[HSE06] Sr2Ca2Mg2Sb3As in Cm: max. Γ phonon freq. (computed cell) = 268.6 cm-1